Simulation summary

- Ru11Rh in Amm2, no. 38, neutral hydrogen interstitial defect (H_i), 36-atom cell: r2SCAN largest host-atom relaxation distance 0.036 angstrom
- (010)-oriented Nb2WMo3 surface in Cmm2, no. 35, 9.0 Å film: PBEsol specific surface energy 2.93 J m⁻²